Calculated properties

* gaseous Ni(OMe), name: methoxonickel: B2GP-PLYP-D3(BJ)//ωB97X-D3(BJ) (remark: not checked against measurements; a ground state's spin is unsure; spin-contaminated; an electronic state is unsure; not a one-electron transition, so may not be a spectrum's first strong band) anion vertical electron detachment energy (VEDE) 1.48 eV
* the gas-phase dissociative electron attachment e⁻ + CuCp(NH3) → CuCp⁻ + NH3: ωB97M-V//ωB97X-D3(BJ) (remark: not checked against measurements; a structure keeps a stray imaginary mode) thermochemical onset at 0 K 0.69 eV
* SiO2-covered Si(110) (model #2), model's 12 Si atoms bonded to three O and one Si in the Si in a stack: PBEsol on HSE06 geometries (remark: atoms' shifts narrowly missed their lab check; one small model of the interface; the frozen core made Si's shifts 12% too large in test molecules) average Si 2p binding-energy shift in the initial-state approximation, referenced to the mean of the interior Si atoms 1.12 eV, minimum Si 2p binding-energy shift in the initial-state approximation, referenced to the mean line inside the silicon 0.73 eV, upper end of the range of initial-state Si 2p BE shifts from the mean line inside the Si 1.40 eV
* an isolated pair of neutral Rh and Ir atoms, lowest electronic state found, relative to the separate atoms: scalar-relativistic LDA (remark: not checked against measurements; lacks spin-orbit coupling, which matters here) two-body interaction energy at 1.1 Å separation 143.7 eV, two-body interaction energy at 1.2 Å separation 85.37 eV, two-body interaction energy at 1.3 Å separation 49.56 eV, two-body interaction energy at 1.4 Å separation 27.71 eV, two-body interaction energy at 1.5 Å separation 14.30 eV, two-body interaction energy at 1.6 Å separation 5.875 eV
* CF2 on Si(111) whose top Si atoms each carry one H, undissociated, 0.87 molecules/nm²: CCSD(T)-corrected RPA+rSE//r2SCAN+rVV10 (remark: not checked against measurements; at best metastable, as a reacted form is lower in r2SCAN+rVV10) adsorption energy, negative when adsorption is favourable -0.09 eV
* amorphous In-Ga-Zn-O (In:Ga:Zn = 2:1:3), O atom (bonded to 1 In and 3 Zn; to 1 In, 1 Ga and 2 Zn without the defect; 1.92 Å from the defect) at an O vacancy holding two H (charge +2; as one H on metal and a hydroxyl; the missing O was bonded to 1 In and 3 Zn; nearest metals Zn at 1.7 Å, Zn at 2.2 Å, Zn at 2.2 Å, In at 2.5 Å and Zn at 3.0 Å): LAK on r2SCAN geometries (remark: such values missed their lab check; a learned potential made the glass) ¹⁷O quadrupolar coupling constant C_Q 1.59 MHz
* reaction WOCl4(g) + 2 SiCl4(g) + 7 H2(g) → WSi2(s) + 12 HCl(g) + H2O(g): optB88-vdW//rev-vdW-DF2 (remark: this method missed its lab check, putting depositions too far uphill) reaction energy (electronic) 7.30 eV, Gibbs free energy of reaction at 200 °C and 1 bar partial pressure of each gas 5.11 eV, Gibbs free energy of reaction at 300 °C and 1 bar partial pressure of each gas 4.61 eV, Gibbs free energy of reaction at 400 °C and 1 bar partial pressure of each gas 4.12 eV
* amorphous In-Ga-Zn-O (In:Ga:Zn = 1:1:2), Zn atom (neighbours O at 1.89, 1.92 and 1.94 Å; H at 1.75 Å; nearest metal Ga at 2.92 Å; 1.75 Å from the defect) at an O vacancy holding one H (charge +1; as H on metal; the missing O was bonded to 2 In and 2 Zn; nearest metals Zn at 1.9 Å, In at 2.1 Å, In at 2.5 Å, Zn at 3.0 Å and Ga at 3.4 Å): LAK on r2SCAN geometries (remark: such values missed their lab check; a learned potential made the glass) ⁶⁷Zn quadrupole coupling C_Q (eQV_zz/h) 19.5 MHz, electric-field-gradient (EFG) asymmetry η 0.50
* interstitial H in amorphous InGaZnO4 (cooled at 3 K/ps), 168-atom sample no. 5: r2SCAN + transition-state theory (remark: a learned potential made the glass; the activation energy is too high, to judge by measurements) log10 D (cm²/s) at 100 °C, q = +1 -15.5, log10 D (cm²/s) at 200 °C, q = +1 -12.6, log10 D (cm²/s) at 300 °C, q = +1 -10.7, log10 D (cm²/s) at 400 °C, q = +1 -9.4
* clean TiN(100), reaction TiCl4 → TiCl3* + Cl* at a full inhibitor layer of acetylacetone (enol) (bound by Hacac → C5H7O2* + ½ H2; 3.4 per nm²), less one molecule per cell,, in-plane cell area 1.78 nm², pressure of the gas 10 Pa: transition-state theory on optB88-vdW//r2SCAN+rVV10 (remark: not checked against measurements; from a constrained structure, not a true saddle; the adsorbed precursor is ionized, so this holds only at about one per cell; the rate leaves out the wait in a deeper state, so may be far too fast; the top may be a constrained point on the way into the layer; with estimated vibrations) log₁₀ of the net reaction rate per surface site (s⁻¹) at 150 °C, side reactions ignored 4.3, log₁₀ of the net reaction rate per surface site (s⁻¹) at 250 °C, side reactions ignored 4.2, log₁₀ of the net reaction rate per surface site (s⁻¹) at 350 °C, side reactions ignored 4.2
* bare rutile TiO2(110), etch step COF2(g) → COF (on 1 O) + F (on 1 Ti) (COF2 breaking its C-F bond), 1.15 nm² cell: transition-state theory on rev-vdW-DF2//r2SCAN+rVV10 (remark: not checked against measurements; sensitive to the slab's thickness) common logarithm of the reaction frequency per free site in s⁻¹ at 25 °C, gas supplied at 1 Torr -1.9, common logarithm of the reaction frequency per free site in s⁻¹ at 250 °C, gas supplied at 1 Torr -0.7, common logarithm of the reaction frequency per free site in s⁻¹ at 600 °C, gas supplied at 1 Torr 0.2, log10 of the rate constant (s⁻¹) from the adsorbed state at 25 °C 0.8, log10 of the rate constant (s⁻¹) from the adsorbed state at 250 °C 5.6, log10 of the rate constant (s⁻¹) from the adsorbed state at 600 °C 8.2
* clean MgO(100), surface O atom (bonded to 5 Mg, and to C of the adsorbate; 0.1 Å above the adsorbate-free surface's top heavy atom) beside intact adsorbed CF2, surface concentration Γ = 0.71 nm⁻²: r2SCAN on r2SCAN+rVV10 geometries (remark: at best metastable, as a reacted form is lower) ground-state q_Bader(O) -1.45 e, Bader charge on core-ionised O, counting the hole's positive charge -0.84 e
* L12 Mg3In (space group Pm-3m), r2SCAN structure: LAK + Boltzmann transport with a constant relaxation time (remark: the same calculation in r2SCAN missed its lab check on Hall coefficients for a constant mean free path; the mean Hall coefficient's sign depends on the scattering that is assumed) ordinary Hall coefficient for ωcτ ≪ 1 at 295 K (RH < 0 for electrons) 0.437 ×10⁻¹⁰ m³/C
* Ru(0001) (clean surface), tetrakis(tert-butoxo)hafnium adsorbed on a full inhibitor layer of bis(dimethylamino)dimethylsilane (bound by SiMe2(NMe2)2 → SiC6H17N2* + ½ H2; 1.9 per nm²), surface cell area 1.57 nm²: optB88-vdW//r2SCAN+rVV10 (remark: not checked against measurements) adsorption energy of the intact molecule, negative when bound -1.20 eV
* CoAl (space group No. 221), freestanding 0.66-nm-diameter nanowire oriented along the [110] direction, modeled as a periodic Al6Co6 cell of 12 atoms: RPBE on rescaled PBEsol geometries DOS at EF 0.652 states/(eV atom)
* GeSi3 (space group P-4m2), interstitial N, an ordered alloy, with the pure elements as reservoirs: r2SCAN with HSE06 band edges (remark: a lower state may be missing; not checked against measurements) formation energy with the Fermi level at midgap 1.14 eV, preferred defect charge q with the electron chemical potential at mid-gap 0.00 e
* (101)-oriented α-cristobalite SiO2 with a single-silanol surface concentration of 4.9 × 10¹⁴ cm⁻², surface O atom (bonded to Si, and to Sn of the adsorbate; 0.4 Å below the adsorbate-free surface's top heavy atom) beside the adsorbed product of the step O-Sn(NMe2)3* + H → O-Sn(NMe2)2(NMeCH2)* + H2 (earlier: Sn(NMe2)4 binds at O-H and loses NMe2 as HNMe2), surface concentration Γ = 0.61 nm⁻²: r2SCAN ΔSCF on r2SCAN+rVV10 geometries (remark: its lab check passed, but had no case like this; the product may have lower forms) oxygen 1s ionisation energy referred to the adsorbate-free surface's vacuum level after calibration against a single measured line 537.07 eV, O 1s CLS relative to the substrate component -0.91 eV, O 1s initial-state shift vs. the substrate line -0.29 eV, final-state (screening) contribution to the O 1s binding energy shift from the substrate line -0.62 eV
* hydroxylated monoclinic ZrO2 (-111) surface with a bridging OH density of 4.5 nm⁻², HfCl4 adsorbed on a full inhibitor layer of ethanol (bound by EtOH + OH* → C2H5O* + H2O; 4.5 per nm²), less one molecule per cell,, surface cell area 1.33 nm²: transition-state theory on HSE06-D3(BJ)//r2SCAN+rVV10 (remark: not checked against measurements; with estimated vibrations) Arrhenius desorption activation energy of the intact molecule at 250 °C 3.09 eV, 150 °C rate constant for desorption as the intact molecule, as log10(k/s⁻¹) -19.6, 250 °C rate constant for desorption as the intact molecule, as log10(k/s⁻¹) -12.5, 350 °C rate constant for desorption as the intact molecule, as log10(k/s⁻¹) -7.8
* Ti(N(CH3)2)2Cl2 + AlH2 → Ti(N(CH3)2)2Cl + AlH2Cl (all species adsorbed on γ-TiAl(110), Al termination): r2SCAN+rVV10//rev-vdW-DF2 (remark: the same calculation in rev-vdW-DF2 missed its lab check; the slab's lower magnetic state isn't used) activation energy relative to the separately adsorbed reactants 0.59 eV
* amorphous In-Ga-Zn-O (In:Ga:Zn = 4:1:1), O atom (bonded to 2 In and 2 Ga at 1.86 to 2.29 Å), defect-free, melt-quenched sample 1: LAK on r2SCAN geometries (remark: such values missed their lab check; a learned potential made the glass) ¹⁷O quadrupolar coupling constant C_Q -2.36 MHz
* Co(0001) (clean surface), reaction [C4H9S]* + MoO2Cl2 → Cl* + [C4H9S]MoO2Cl at a full inhibitor layer of butanethiol (bound by BuSH → C4H9S* + ½ H2; 6.1 per nm²), in-plane cell area 1.47 nm², pressure of the gas 10 Pa: transition-state theory on r2SCAN+rVV10 (remark: not checked against measurements; the separated products may be too high; with estimated vibrations) EA (Arrhenius) for volatile product desorption at 400 °C 0.76 eV, lg(A/s⁻¹), desorption of the gaseous product, T = 400 °C 18.8, lg(k_des/s⁻¹) for gaseous product desorption, T = 400 °C 13.1
* AsH3 adsorbed on hydroxylated α-Al2O3(0001), with 15.3 bridging OH per nm², coverage 0.73 per nm², intact: ωB97M-V//r2SCAN+rVV10 (remark: not checked against measurements) adsorption energy, negative when adsorption is favourable -0.34 eV
* bare Cu(111), ordered monolayer of the alcohol C18H38O (R-OH → RO* + ½ H2, R = octadecyl): r2SCAN+rVV10 on rev-vdW-DF2 geometries (remark: this kind of calculation missed its lab check) most stable coverage by energy per molecule (among 3.64, 4.55 and 5.21) 4.55 molecules/nm²
* indium-doped wurtzite Ga0.75Sc0.25N (8.33% of cation sites), fully relaxed Ga32Sc12In4N48 supercell, one special quasi-random structure: HSE06 (remark: the same calculation in r2SCAN+rVV10 missed its lab check) high-frequency relative permittivity ε∞ perpendicular to c 5.39, ε∞,∥ 5.54